DFT results

Q: What does DFT-r2SCAN give for a neutral O interstitial defect (O_i) in PdPt6V [P4/mmm] (32-atom cell)?
A: The largest shift of a host atom is 0.195 Å.